Calculated properties

monoclinic NiV<sub>2</sub>S<sub>4</sub> [#12], (010) facet, 6.3 Å film by DFT (PBEsol) → density of states within about 0.2 eV of the Fermi level 0.759 states/eV per atom
TiIrAu, (100)-cut slab, about 13 Å thick (on the ordered crystal's own axes) by vdW-DF3-opt1 → density of states within about 0.2 eV of the Fermi level 0.843 states/eV per atom
monoclinic IrPtGe<sub>2</sub> [#11] by BLYP → density of states within about 0.2 eV of the Fermi level 0.168 states/eV per atom
TiW<sub>2</sub>Mn, (110)-cut slab, about 9 Å thick, with Hf for the outermost Ti by r2SCAN meta-GGA → density of states within about 0.2 eV of the Fermi level 0.772 states/eV per atom, spin polarisation near the Fermi level -14.11 %, largest spin moment on one atom 2.825 μB
orthorhombic NbRuP [#62], (010) facet, 7.4 Å film by DFT (PBEsol) → density of states within about 0.2 eV of the Fermi level 0.737 states/eV per atom
tetragonal Ta<sub>5</sub>Pd [#123], (110) facet, 9.3 Å film by DFT (PBEsol) → density of states within about 0.2 eV of the Fermi level 1.072 states/eV per atom
Fe2Ga2S5 [P63/mmc], sheet, 2 layers by r2SCAN meta-GGA (remark: not the ground state; doubtful: the cells may differ in a second way, such as a distortion that only some of them made, so their differences needn't come from the stated change) → density of states within about 0.2 eV of the Fermi level 0.353 states/eV per atom
cubic Ca<sub>2</sub>PdAu [#225], (110) facet, 12.5 Å film by DFT-LDA (remark: doubtful) → density of states within about 0.2 eV of the Fermi level 0.526 states/eV per atom
cubic NbCo<sub>2</sub>Cu [#225] by HSE06 hybrid DFT → density of states within about 0.2 eV of the Fermi level 0.166 states/eV per atom, mean Fermi velocity 3.957 10⁵ m/s
tetragonal Au<sub>2</sub>Cu<sub>2</sub>SnBi [#107] by r2SCAN+rVV10 → density of states within about 0.2 eV of the Fermi level 0.297 states/eV per atom
tetragonal PdAgZn<sub>2</sub> [#123], (110) facet, 8.0 Å film by v2-sregTM (remark: doubtful) → density of states within about 0.2 eV of the Fermi level 0.335 states/eV per atom
orthorhombic HfPtSi<sub>2</sub> [#31], (010) facet, 17.1 Å film by r2SCAN+rVV10 (remark: doubtful) → density of states within about 0.2 eV of the Fermi level 0.329 states/eV per atom
tetragonal PtPd<sub>4</sub>Cu<sub>4</sub> [#139], (110) facet, 11.4 Å film by r2SCAN meta-GGA → density of states within about 0.2 eV of the Fermi level 0.745 states/eV per atom
Ti<sub>3</sub>Te, (111)-cut slab, about 7 Å thick, with Sn for the outermost Ti by DFT (PBEsol) → density of states within about 0.2 eV of the Fermi level 0.828 states/eV per atom
orthorhombic CaPtZn<sub>3</sub> [#63] by rev-vdW-DF2 → density of states within about 0.2 eV of the Fermi level 0.358 states/eV per atom
rhombohedral AuSb [#166], (11-20) facet, 4.1 Å film by MVS → density of states within about 0.2 eV of the Fermi level 0.261 states/eV per atom